DFT results

Task: estimate the r2SCAN on r2SCAN+rVV10 geometries result for a surface Cu atom (bonded to 9 Cu, and to Al and Br of the adsorbate; 0.1 Å below the adsorbate-free surface's top heavy atom) beside intact adsorbed AlBr3 on bare Cu(111) (coverage 1.14 per nm²).
Answer: Bader charge of Cu (ground state) -0.16 e and Bader charge of Cu (with the core hole, counting its charge) 0.39 e